Simulation summary

When Sr2FeN2 (P-1) is calculated with DFT (r2SCAN), the formation enthalpy is -0.74 eV per atom.

When monoclinic MoW4O12(10-1) surface (C2/m) is calculated with DFT (r2SCAN), the surface energy is 0.80 J/m^2.

We ran hybrid DFT (HSE06) on monoclinic C4H4N8 (P2_1/c) and found that its calculated energy gap is 3.29 eV.

We ran DFT (r2SCAN) on the (212) surface of CoInSn (Pnma) and found that its surface energy is 0.79 J/m^2.

We ran DFT (r2SCAN) on tetragonal ZrScSb (I4/mmm) (no spin) and found that its formation enthalpy is -0.75 eV per atom.

We ran DFT (r2SCAN) on tetragonal Be2Nb3 (P4/mbm) and found that its magnetic moment per atom is 0.00 Bohr magnetons per atom.

When BaAu3Sb (Cmcm) is calculated with DFT (r2SCAN), the formation enthalpy is -0.62 eV per atom.

We ran DFT (r2SCAN) on monoclinic V3Ti2C4 (C2/m) and found that its magnetic moment per atom is 0.00 Bohr magnetons per atom.